DFT results

The (3 0 1) facet of Ag₈Pt (I4/mmm, No. 139) was studied in r2SCAN, where its surface energy equals 1.01 J/m².
The (114) surface of InSn2I5 (I4/mcm) was studied in r²SCAN+rVV10, where its surface energy equals 0.19 J/m².
Within r²SCAN+rVV10, the (331) surface of La2Pd2O7 (Fd-3m) (remark: may be polar) is found to have a surface energy of 1.50 J/m².
Within r2SCAN, the (041) surface of CaMg4Ir (Cmcm) is found to have a surface energy of 0.82 J/m².
Within r2SCAN, the (1 1 4) facet of Zn₂Pd₂Sr (I4/mmm, No. 139) is found to have a surface energy of 0.91 J/m².
Within r²SCAN+rVV10, the (11-20) facet of As₂TeSe₂ (R3m, No. 160) is found to have a surface energy of 0.46 J/m².
Within r2SCAN, the (21-30) facet of Nb₂CaN₃ (P6₃/mcm, No. 193) is found to have a surface energy of 1.82 J/m².
The (110) surface of CuMnGaS3 (I-42d) was studied in r2SCAN, where its surface energy equals 0.57 J/m².
Within r2SCAN, the (010) surface of ZnGeAsP (I212121) is found to have a surface energy of 0.88 J/m².
Within r2SCAN, the (10-10) facet of ErPm₃ (P6₃/mmc, No. 194) is found to have a surface energy of 1.00 J/m².
Within r2SCAN, the (331) surface of LiPt7 (Fm-3m) is found to have a surface energy of 1.95 J/m².
Within r2SCAN, the (0001) facet of Tl₅Ag₂Na₅ (R-3m, No. 166) is found to have a surface energy of 0.41 J/m².
Within r2SCAN, the (0 0 1) facet of WTaB (P4/mbm, No. 127) is found to have a surface energy of 2.98 J/m².
The (01-12) facet of Pb₃Sr₉O₂ (P-3m1, No. 164) was studied in r2SCAN, where its surface energy equals 0.55 J/m².
Within r2SCAN, the (2 1 0) facet of B20 RhSi (P2₁3, No. 198) is found to have a surface energy of 1.68 J/m².
The (1 0 0) facet of Al₂ZnS₄ (Fd-3m, No. 227) was studied in r2SCAN (remark: may be polar), where its surface energy equals 0.87 J/m².
Within r2SCAN, the (0 0 1) facet of Al₄CdAs₄S (Cm, No. 8) (remark: may be polar) is found to have a surface energy of 0.78 J/m².
Within r2SCAN, the (2 2 1) facet of HfOS (P2₁3, No. 198) is found to have a surface energy of 1.01 J/m².
The (1 1 0) facet of CuAg₂AsSe₄ (I-4, No. 82) was studied in r2SCAN, where its surface energy equals 0.33 J/m².
Within r²SCAN+rVV10, the (1 1 1) facet of Ti₂ZrCaO₇ (P-1, No. 2) is found to have a surface energy of 0.96 J/m².
The (1 1 -1) facet of InZnAg₃ (P-1, No. 2) was studied in r2SCAN, where its surface energy equals 0.79 J/m².
Within r2SCAN, the (0 0 1) facet of GaIn₂As₃ (I-4m2, No. 119) is found to have a surface energy of 0.75 J/m².
Within r2SCAN, the (1 0 0) facet of Co₂₁Ge₂B₆ (Fm-3m, No. 225) is found to have a surface energy of 2.30 J/m².
Within r²SCAN+rVV10, the (1 0 0) facet of Sn₂ZnMgSb₄ (I-4, No. 82) is found to have a surface energy of 0.70 J/m².